Computed values

Mo3S4Se2, Cl atom occupying a S lattice site (site 3 of 4) in a sheet, on 1 of 12 sublattice sites | r2SCAN+D3(BJ) (remark: doubtful) | E_vac − E_CBM 4.0 eV
sodium yttrium oxide (NaYO2) (R-3m), (11-20) face, 3.4-Å-thick slab | DFT (LDA) | E_vac − E_CBM 2.0 eV
SnGeSeTe (R3m), (11-20) surface, 6.3 Å film | r2SCAN+rVV10 | E_vac − E_CBM 4.2 eV
hexagonal tungsten(VI) oxide (P6/mmm), (11-20) face, 8.7-Å-thick slab | DFT-PBE | E_vac − E_CBM 6.2 eV; vs experiment: WO3 (P21/c): electron affinity = 6.4 eV
MgZnO2 (R3m), (11-20) surface, 6.5 Å film | PBE+D3(BJ) | E_vac − E_CBM 3.1 eV
platinum diselenide (PtSe2), ultrathin sheet | DFT-PBEsol | E_vac − E_CBM 4.4 eV
zinc-blende indium antimonide, (110) face, 9.2-Å-thick slab | WC | E_vac − E_CBM 3.7 eV; vs experiment: electron affinity = 4.59 eV (single crystal, (110) face, photoelectric threshold minus gap)
hafnium titanate (HfTiO4) (Pc), (010) face, 5.0-Å-thick slab | DFT-PBE | E_vac − E_CBM 4.3 eV
GeBi2Te4 (R3m), ultrathin sheet, layer number N = 1 | DFT (LDA) (remark: doubtful) | E_vac − E_CBM 5.0 eV
tin dioxide (SnO2) (P3121), (10-10) face, 7.6-Å-thick slab | DFT-r2SCAN | E_vac − E_CBM 5.4 eV; vs experiment: SnO2 (P42/mnm): electron affinity = 4.45 eV
rutile hafnia, (001) face, 6.4-Å-thick slab | DFT-PBEsol | E_vac − E_CBM 2.3 eV; vs experiment: HfO2 (phase not stated): electron affinity = 2.5 eV
Ge2N2O (Cmc21), (010) surface, 5.8 Å film | HSE06@PBE | E_vac − E_CBM 4.7 eV
MgCd2HgSe4 (Cm), (010) face, 10.7-Å-thick slab | WC | E_vac − E_CBM 4.4 eV
magnesium telluride (MgTe) (P63mc), (10-10) face, 4.0-Å-thick slab | PBE+D3 | E_vac − E_CBM 3.0 eV
Ge2CO2 (I-4m2), sheet, 4 layers | LAK | E_vac − E_CBM 5.8 eV
Li9Bi2Sb (Immm), (001) face, 14.0-Å-thick slab | DFT-r2SCAN | E_vac − E_CBM 2.8 eV